Formula	Space group	experimental value	Theory	Remark	Enthalpy of formation [eV/atom]
Ta4CoAl	P4/mcc	-	HSE06 hybrid DFT	doubtful: it includes the strain energy of another functional's geometry	-0.15
3R-WS2	R3m	WS2 (C7, P63/mmc): formation enthalpy = -259.4 kJ/mol, or -0.8962 eV/atom (298.15 K)	HSE06+D3(BJ)	doubtful: it includes the strain energy of another functional's geometry	-0.98
Mo3S2Se6W	Cm	-	r²SCAN+D3(BJ)-ATM	doubtful: it includes the strain energy of another functional's geometry	-0.80
CoCuNiTi	P4mm	-	HSE06 hybrid DFT	doubtful: it includes the strain energy of another functional's geometry	-0.23